First-principles data

compound & space group & system & method & remark & result \\
\hline
amorphous InGaZnO4 of low density (5.24 g/cm³) & - & O atom (bonded to 3 In and 1 Zn; 2.65 Å from the defect) at interstitial H (charge -1; as H on metal; nearest metals Zn at 1.7 Å, Zn at 1.8 Å, In at 3.1 Å, In at 3.4 Å and Zn at 3.7 Å) & DFT (r2SCAN) & not checked against measurements; a learned potential made the glass; the structure isn't a minimum in HSE06; usually not the lowest form at this charge; includes a lasting rearrangement of the glass; without the cell's charged background, about 0.2 eV higher per unit of positive charge; with the core hole its sign may differ & initial-state O 1s binding energy relative to the average for oxygen in the defect-free film 0.28 eV; change in the atom's initial-state O 1s binding energy on introducing the defect 0.05 eV \\
Be-substituted wurtzite AlN, 6.25% on cation sites, with 2.08% of N sites vacant to compensate & - & stress-free, single Al₄₅Be₃N₄₇ special quasirandom structure, lowest-barrier path found without constraints for polarization reversal in 48 formula units & DFT-PBEsol & not checked against measurements & switching barrier Eb 78.1 meV per formula unit \\
amorphous mixed oxide of indium, gallium and zinc in the atomic proportions 2:1:2 & - & O atom (bonded to 3 In and 1 Zn; 2.84 Å from the defect) at interstitial H (charge -1; as H on metal; nearest metals In at 1.8 Å, In at 2.0 Å, In at 3.0 Å, Ga at 3.0 Å and Zn at 3.2 Å) & HSE06 on r2SCAN geometries & such values missed their lab check; a learned potential made the glass; usually not the lowest form at this charge & ¹⁷O quadrupolar coupling constant C_Q 2.46 MHz \\
silicon & - & tin–indium complex (Sn_Si–In_Si), charge 0, spin 1/2, about C3v symmetry, nucleus: In with 3 Si at 2.51 Å and 1 Sn at 2.80 Å, part of the defect, 2.8 Å from the atom with the most spin & r2SCAN on HSE06 geometries & - & net unpaired spin inside the atomic Voronoi polyhedron 0.127 electrons \\
OH-covered amorphous SiO₂ (4.1 nm⁻²) & - & etch step (*O)2SiF(OH) + HF(g) → (*O)SiF2(OH) + *OH (HF breaking the Si-O back bond), reactant-state bonds at one Si centre: r(Si–F) = 1.59 Å, r(Si–O) = 1.59/1.61/1.63 Å, cell area = 1.45 nm² & r2SCAN+rVV10 & this method missed its lab check on barriers; a higher saddle may lie on the way; one patch of a glass that a learned potential made; one site of one small amorphous model; the reference surface relaxed to a lower form; the surface is metastable, as it has a lower form & E(TS) − E(adsorbed state) 1.10 eV; ETS − E_separated reactants 0.31 eV; barrier height for the reverse reaction 0.73 eV \\
nickel monoaluminide & Pm-3m & freestanding [100]-oriented nanowire, 1.29 nm in diameter,, 32-atom Al₁₆Ni₁₆ repeat unit, axial transport at 300 K & PBEsol on rescaled r2SCAN geometries & not checked against measurements & ballistic conductance Gb 15.3 G₀; area-normalized ballistic conductance 0.905 ×10¹⁵ S/m²; ballistic conductance per unit area relative to bulk 0.909; σ/σ_bulk in the constant relaxation time approximation with τ = τ_bulk 0.590 \\
Al & Fm-3m & Sb on Al's site & DFT (r2SCAN) & the same calculation in PBEsol missed its lab check & diagonal component of the isotropic elastic dipole tensor, P11 = P22 = P33 (positive for lattice expansion) 6.9 eV \\
the gas-phase dissociative ionization e⁻ + Hguan → (CH3)2CHNHC(N(CH3)2)NC(CH3)2 + H⁺ + 2 e⁻ & - & parent molecule: N,N'-diisopropyl-N'',N''-dimethylguanidine & ωB97M-V//ωB97X-D3(BJ) & - & thermochemical threshold Eth(0 K) 17.21 eV \\
rutile TiO₂ with 2 Ti replaced by Ga and 1 oxygen vacancy in a supercell of 8 formula units & - & lowest-energy configuration found, (110) film coherently strained to IrO₂, space group P1 & HSE06 on r2SCAN+rVV10 geometries & not checked against measurements; for one orientation of the dopants & calculated bandgap energy 3.63 eV \\
boron at the [1-10] tilt Σ3 (112) symmetric coincidence-site-lattice grain boundary in BCC Mo & - & A = 0.73 nm² per solute & DFT-PBEsol & the same calculation in r2SCAN missed its lab check & segregation energy from interstitial solution in bulk molybdenum to the energetically most favourable site (negative if bound) -1.29 eV \\
In-Zn-O in the amorphous phase (In:Zn at. ratio 2:1) & - & Zn atom (neighbours O at 2.05, 2.11, 2.13, 2.13 and 2.15 Å; nearest metal In at 2.92 Å; 2.95 Å from the defect) at interstitial H (charge +1; as a hydroxyl; nearest metals Zn at 2.7 Å, In at 2.7 Å, In at 2.9 Å, Zn at 3.0 Å and In at 3.2 Å) & HSE06 ΔSCF on r2SCAN geometries & not checked against measurements; a learned potential made the glass; without the cell's charged background, about 0.2 eV higher per unit of positive charge & ΔEB(Zn 2p) with respect to the pristine-film Zn average 0.17 eV \\
GaAl7N8 & Cm & Ru on Ga's site, an ordered alloy & hybrid DFT (HSE06) & - & nearest-neighbor Ru-N distance (charge state +2) 1.87 Å; Δr(Ru) from the lattice site, q = +2 0.12 Å; nearest-neighbor Ru-N distance (charge state +1) 1.93 Å; Δr(Ru) from the lattice site, q = +1 0.14 Å; nearest-neighbor Ru-N distance (charge state 0) 2.01 Å; Δr(Ru) from the lattice site, q = 0 0.21 Å \\
amorphous Al₂O₃ with 7.2×10¹⁴ OH/cm² & - & reaction O-H* + PH3 → O-PH2* + H2, at a gas pressure of 10 Pa, in a 1.11 nm² simulation cell & transition-state theory on rev-vdW-DF2//r2SCAN+rVV10 & this method missed its lab check on sticking probabilities; includes a surface proton's move; one patch of a glass that a learned potential made; other bonds change too; the slab has a lower form & activation energy for reaction out of the adsorbed state from the Arrhenius equation at 250 °C 2.19 eV; log10(k/s⁻¹) from the adsorbed state at 250 °C -10.2 \\
niobium & Im-3m & freestanding [111]-oriented nanowire, 1.97 nm in diameter,, 48 atoms per unit cell & PBEsol on rescaled r2SCAN geometries & this method missed its lab check on elements' work functions & electron work function 4.35 eV \\
gas-phase dissociation Me2S2⁺ → SMe⁺ + SMe & - & parent molecule: dimethyl disulfide & ωB97M-V//ωB97X-D3(BJ) & not checked against measurements & E_diss at 0 K 3.93 eV \\
clean copper (111) surface & - & reaction [C4H9S]* + Ru(EtCp)2 → EtCp* + [C4H9S]Ru(EtCp) (Ru(EtCp)2 = bis(ethylcyclopentadienyl)ruthenium) at a full inhibitor layer of butanethiol (bound by BuSH → C4H9S* + ½ H2; 6.1 per nm²), less one molecule per cell,, 1.48 nm² of surface per supercell & r2SCAN+rVV10 & an inhibitor lifts off the surface, over an unknown barrier; an unconfirmed saddle; includes a rearrangement of the surface & TS bond length of the reacting Ru–S pair 2.42 Å; smallest of 5 reacting Ru–C interatomic distances at the saddle point 2.23 Å; longest reacting Ru–C distance at the TS (of 5) 2.77 Å; TS bond length of the reacting C–Cu pair 2.61 Å \\
a single Pt adatom on a free monolayer of MoS2, with one top S in 16 missing & - & unreacted with the surface & r2SCAN+rVV10 & this method missed its lab check & adatom adsorption energy vs. free atom, sign chosen so that positive means bound 5.81 eV \\
In/Nb co-doped tetragonal ZrO₂ (P42/nmc) with 6.25% In and 6.25% Nb on the cation sites & - & cell and ions relaxed to zero stress, single Zr₂₈In₂Nb₂O₆₄ SQS cell & r2SCAN+rVV10 & - & effective coordination number of O 3.2; mean O bond length 2.134 Å \\
single fluorine atom on the (111) face of palladium & - & - & DFT-PBEsol & - & closest Pd separation at the diffusion saddle point (lowest-barrier hop) 2.23 Å; adatom z coordinate at the saddle point of the easiest hop, with the clean surface's topmost atom at z = 0 1.60 Å; atoms-in-molecules (AIM) charge at the saddle point of the minimum-barrier hop -0.59 e; absolute value of the Hirshfeld-projected spin moment on the adatom, easiest-hop TS 0.00 μ_B \\
gaseous InH(NH3) & - & name: amminehydridoindium & ωB97M-V//ωB97X-D3(BJ) & not checked against measurements & vertical ionisation energy (VIE) 7.16 eV; adiabatic ionisation potential (AIP) 6.92 eV; AEA to a weakly bound anionic complex of fragments 0.06 eV; E(neutral) − E(anion) at the optimised anion geometry (weakly bound fragments) 0.38 eV \\
gaseous BMe2(OSiH3) & - & name: dimethyl(siloxy)borane & B2GP-PLYP-D3(BJ)//ωB97X-D3(BJ) & not checked against measurements & vertical ionisation energy (VIE) 10.33 eV; adiabatic ionisation potential (AIP) 9.43 eV \\
Cu monomer on Ru(0001) with a quarter of the first-layer atoms replaced by Cr & - & - & DFT-PBEsol & not checked against measurements; the added element's arrangement is assumed & hopping barrier along the easiest diffusion direction 0.151 eV \\
amorphous Si₃N₄ surface with 4.3 NH₂ and 4.3 NH groups per nm² & - & O atom (in C7H6O; bonded to C, and to Si of the surface) of reacted benzaldehyde (inserted into a surface Si-N bond), areal coverage of 0.86 per square nanometer & r2SCAN+rVV10 & one small patch, and a learned potential made the glass; the surface is metastable, as it has a lower form; other products may be lower & O-C bond distance 1.41 Å; adsorbate–surface O–Si bond length 1.67 Å; height relative to the topmost heavy atom of the surface before adsorption -0.9 Å \\
beryllium–boron neutral-atom pair in isolation & - & lowest unrestricted SCF solution located & scalar-relativistic r2SCAN & - & expectation value of the total spin-squared operator S² at r = 1.2 Å 3.77; expectation value of the total spin-squared operator S² at r = 1.3 Å 3.77; expectation value of the total spin-squared operator S² at r = 1.4 Å 3.77; expectation value of the total spin-squared operator S² at r = 1.5 Å 3.77 \\
clean tungsten (110) surface & - & reaction HfCpCl3 → C5H4Cl3Hf* + H* (by C-H scission; HfCpCl3 = trichloro(cyclopentadienyl)hafnium) at a full inhibitor layer of acetic acid (bound by AcOH → C2H3O2* + ½ H2; 7.4 per nm²), at a gas pressure of 10 Pa, in a 1.48 nm² simulation cell & transition-state theory on optB88-vdW//r2SCAN+rVV10 & not checked against measurements; from a constrained structure, not a true saddle; the final products' energy is unknown; the inhibitors move aside, over an unknown barrier; with estimated vibrations & common logarithm of the net per-site reaction rate in s⁻¹ at 150 °C, competition from other reactions ignored -60.5; common logarithm of the net per-site reaction rate in s⁻¹ at 250 °C, competition from other reactions ignored -49.3; common logarithm of the net per-site reaction rate in s⁻¹ at 350 °C, competition from other reactions ignored -41.6 \\
interstitial O at the coincidence interface of Pnma NiSi(010) with two sheets of graphene & - & one solute atom per 1.13 nm², matched at 4:21 surface cells, rotated by 12.6°, graphene strained by 2.4% and 1% & r2SCAN+rVV10 & the same calculation in r2SCAN missed its lab check; an idealized interface, with no sites tried inside the graphene & Rice-Wang work-of-separation change ΔW_sep per segregated atom ending up on the exposed graphene (positive if strengthening) 4.55 eV; change in the work of separation per area (solute on the graphene fracture surface) 0.64 J/m² \\
gas-phase reaction cyclo[CH(SiCl3)CHCHCHCH] → Cp + SiCl3 & - & - & ωB97M(2)//PBE0-D3(BJ) & not checked against measurements & reaction enthalpy ΔrH at T = 298 K 326.2 kJ/mol \\
O₂ on anatase TiO₂(101) after fluorination to 5.2 terminal and 5.2 bridging F per nm² & - & 0.86 intact molecules per nm² & HSE06-D3//r2SCAN+rVV10 & not checked against measurements & energy of adsorption, negative when adsorption is favorable -0.11 eV \\
GaSb & F-43m & intrinsic stacking fault on (111) & PBEsol on r2SCAN geometries & - & planar fault energy 45.9 mJ/m² \\
Ru(EtCp) adsorbed on Al-terminated RuAl(100) & - & - & optB88-vdW//rev-vdW-DF2 & the same calculation in rev-vdW-DF2 missed its lab check & E_form (ref. Ru(s), CH₄(g), H₂(g)) 5.64 eV \\
Rh₃Pb₂Se₂ & R-3m & r2SCAN-optimized geometry & r2SCAN + Boltzmann transport with a constant mean free path & not checked against measurements & transverse Lorentz-force magnetoresistance Δρ/ρ (mean over three axes, B × MFP = 100 T nm) 1.1 %; transverse Lorentz-force magnetoresistance Δρ/ρ (mean over three axes, B × MFP = 1000 T nm) 33 %; orbital Δρ/ρ (B ∥ I, three-axis average, Bℓ = 100 T nm) 0.74 %; orbital Δρ/ρ (B ∥ I, three-axis average, Bℓ = 1000 T nm) 23 % \\
gaseous CF3C(O)CCOH & - & 10 Pa in 100 Pa of N2 & unimolecular rate theory on PBE0-D3(BJ) & the same calculation in ωB97M-V missed its lab check on main-group rates; faster routes may be missing & log10 of the upper limit to the total single-step unimolecular decomposition rate in s⁻¹ at 100 °C -19.1; log10 of the upper limit to the total single-step unimolecular decomposition rate in s⁻¹ at 200 °C -11.0; log10 of the upper limit to the total single-step unimolecular decomposition rate in s⁻¹ at 300 °C -5.7; log10 of the upper limit to the total single-step unimolecular decomposition rate in s⁻¹ at 400 °C -2.1; conservative (lower-bound) decomposition temperature, total one-step unimolecular rate of 0.01 s⁻¹ 405 °C \\